glassy InGaZnO4, O atom (bonded to 3 In and 1 Ga; 3.43 Å from the defect) at interstitial H (charge -1; as a hydroxyl; nearest metals Ga at 2.2 Å, Ga at 2.5 Å, Ga at 2.7 Å, Zn at 2.8 Å and In at 3.0 Å); r2SCAN (remark: such values missed their lab check; a learned potential made the glass; metals trap two of the electrons, and in HSE06 such forms are almost never as stable as charge +1; includes a lasting rearrangement of the glass); quadrupole coupling C_Q of ¹⁷O: -2.55 MHz; field-gradient asymmetry η: 0.51